[HSE06 on r2SCAN geometries] non-crystalline In–Ga–Zn oxide with [In]:[Ga]:[Zn] = 4:2:3, O atom (bonded to 3 In and 1 Ga; 3.89 Å from the defect) at interstitial H (charge -1; as H on metal; nearest metals In at 1.8 Å, In at 2.1 Å, Zn at 2.5 Å, Ga at 2.5 Å and Zn at 3.2 Å) (remark: such values missed their lab check; a learned potential made the glass; usually not the lowest form at this charge; the sign means little, as η is near 1): C_Q(¹⁷O) = -0.97 MHz
[DFT-r2SCAN] indium gallium oxide (amorphous, 1 In per 2 Ga), O atom (bonded to 3 Ga; 3.72 Å from the defect) at an O vacancy holding two H (charge 0; as two H on metals; the missing O was bonded to 1 In and 2 Ga; nearest metals Ga at 1.9 Å, In at 2.4 Å, In at 3.1 Å, Ga at 3.3 Å and Ga at 3.4 Å) (remark: such values missed their lab check; a learned potential made the glass; includes a lasting rearrangement of the glass): C_Q(¹⁷O) = 4.42 MHz, quadrupolar asymmetry parameter η_Q = 0.83